Compound & Symmetry & System & Method & Remark & Result \\
\hline
bare TiC(100) & - & ordered monolayer of the phosphonic acid C8H19O3P (R-PO(OH)2 → RPO3H* + ½ H2, R = octyl) & r2SCAN+rVV10 on rev-vdW-DF2 geometries & this kind of calculation missed its lab check & packing density with the lowest energy per molecule (out of 3.06, 3.57 and 4.29) 3.57 molecules/nm² \\
amorphous ternary oxide containing gallium and zinc in a mole ratio of 1 to 5 & - & H atom (neighbours Zn at 1.67 Å (which has 3 O), Zn at 1.69 Å (3 O); nearest O at 2.79 and 2.87 Å) at an O vacancy holding one H (charge 0; as H on metal; the missing O was bonded to 1 Ga and 2 Zn; nearest metals Ga at 1.8 Å, Zn at 1.9 Å, Zn at 1.9 Å, Zn at 3.2 Å and Zn at 3.3 Å) & LAK on r2SCAN geometries & a learned potential made the glass; it may ionize in a larger cell; this form is never the stable one in HSE06 & net s spin on the atom (in its PAW sphere) 0.035 electrons \\
orthorhombic Si$_2$Ti & #63 & beryllium substituting for titanium (Be$_{Ti}$), chemical-potential range limited by precipitation of the pure elements or by vacancies forming spontaneously, without other compounds as competing phases & r²SCAN & not checked against measurements & solution energy (Ti-rich, Be from bulk Be) 3.79 eV; solution energy (Si-rich, Be from bulk Be) 2.38 eV \\
Cl on O's site in amorphous In-Ga-Zn oxide (In:Ga:Zn = 1:4:1) & - & Fermi level at the conduction band minimum, against ½Cl2 and ½O2 & r²SCAN & a learned potential made the glass; not checked against measurements; some of its traps are shallow in r2SCAN, and may ionise in a larger cell & standard deviation over sites of the formation energy (charge -1) 0.23 eV \\
the reaction SiH4* + I* → SiH3* + HI* on Sc/Si-terminated ScSi(010) (axes c < a < b) & - & - & rev-vdW-DF2 & not checked against measurements & reaction energy (each species adsorbed separately) 2.14 eV \\
amorphous indium gallium zinc oxide with an atomic ratio of In:Ga:Zn = 2:1:2 & - & O atom (bonded to 2 In, 1 Ga and 1 Zn; 3.06 Å from the defect) at an O vacancy with one H 2.2 Å away (charge -1; as H on metal; the missing O was bonded to 3 In and 1 Ga; the metals nearest to the vacant site are Ga at 1.6 Å, In at 2.2 Å, In at 2.5 Å, In at 2.5 Å and Ga at 3.4 Å) & HSE06 on r2SCAN geometries & such values missed their lab check; a learned potential made the glass; it may ionize in a larger cell; metals trap two of the electrons, and in HSE06 such forms are almost never as stable as charge +1 & quadrupole coupling C_Q of ¹⁷O 2.90 MHz \\
amorphous ternary oxide containing indium and gallium in a mole ratio of 1 to 1 & - & O atom (bonded to 2 In and 1 Ga; 3.52 Å from the defect) at an O vacancy (charge +2; the missing O was bonded to 2 In and 1 Ga; nearest metals In at 2.3 Å, In at 2.4 Å, Ga at 3.3 Å, In at 3.4 Å and In at 3.6 Å) & LAK on r2SCAN geometries & such values missed their lab check; a learned potential made the glass & quadrupole coupling C_Q of ¹⁷O 4.66 MHz \\
($\bar{1}$11)-oriented monoclinic ZrO$_2$ after surface hydroxylation (4.5 × 10¹⁴ OH/cm² in bridging sites) & - & C atom (bonded to 3 H and C; C-C 1.53 Å; one of 2 alike) of intact adsorbed GaEt3, θ = 0.75 nm⁻² & PBEsol ΔSCF on r2SCAN+rVV10 geometries & not checked against measurements; a bond of the surface opens & core-level C 1s binding-energy shift (relative to C bonded to 3 H and C in gaseous GaEt3) -1.30 eV \\
amorphous indium gallium zinc oxide with an atomic ratio of In:Ga:Zn = 1:3:6 & - & O atom (bonded to 4 Zn; 3.64 Å from the defect) at an O vacancy holding one H (charge +1; as H on metal; the missing O was bonded to 1 Ga and 3 Zn; nearest metals Zn at 1.6 Å, Ga at 2.3 Å, Zn at 2.5 Å, Ga at 3.0 Å and Zn at 3.2 Å) & r²SCAN & such values missed their lab check; a learned potential made the glass & quadrupole coupling C_Q of ¹⁷O 2.02 MHz; field-gradient asymmetry η 0.47 \\
cubic O$_3$SrTi & #221 & lithium substituting for titanium (Li$_{Ti}$), μ$_i$ = μ$_i$(pure element) for every species & rev-vdW-DF2 with HSE06 band edges & not checked against measurements & formation energy with Fermi level in mid gap 6.36 eV; most stable charge with Fermi level in mid gap -3 e \\
monoclinic HfO2 & P21/c & N on O's site next to Sn on Hf's site, charge +2, spin 1/2, on the O site with 3 Hf at a mean 2.08 Å, about C1 symmetry, nucleus: Hf with 7 O at 2.05 to 2.26 Å, 3.06 Å from the atom with the most spin & DD-PBE0 on HSE06 geometries & the isotropic part lacks core polarization & isotropic ¹⁷⁷Hf hyperfine coupling a 16.8 MHz; axial ¹⁷⁷Hf hyperfine coupling b (A∥ = a + 2b) 1.55 MHz \\
borosilicate glass with four B to 15 Si (modelled as Si30B8O72) & - & reaction B-O + HCl → B-Cl + H-O of one molecule with one B-O bond, at one 1.37 Å bond picked for a low transition state, with the attacked B bonded to 3 O, and the leaving O to 1 B and 1 Si at an angle of 130° to the bond & r2SCAN+rVV10 & this method missed its lab check on reaction energies; the glass is a bond-switching model; the attacked bond doesn't fully break & reaction energy (from the free gas and the empty glass, negative if favourable) 0.09 eV \\